First-principles data

compound & space group & case & functional & remark & result \\
\hline
RuRhAl₂ & P4/mmm & (110) face, t_film = 8.4 Å & PBE & - & near-Fermi-level density of states (DOS, window half-width ≈ 0.2 eV) 0.628 states/eV per atom \\
In5GaSe6 & - & sheet & LAK & doubtful & conduction band minimum below the vacuum level 3.83 eV \\